Calculated properties

[transition-state theory on r2SCAN+rVV10] amorphous SiO2 with 4.1 OH per nm², tetrakis(ethylmethylamido)hafnium adsorbed on a full inhibitor layer of bis(dimethylamino)dimethylsilane (bound by SiMe2(NMe2)2 + H* → SiC4H12N* + C2H7N; 2.1 per nm²), less one molecule per cell,, 1.45 nm² cell, gas at 10 Pa (remark: not checked against measurements; one patch of a glass that a learned potential made; the reference layer relaxed to a lower form; the slab has a lower form; with estimated vibrations): log10 of the equilibrium fractional coverage by the intact molecule, ignoring reactions (250 °C) = -8.9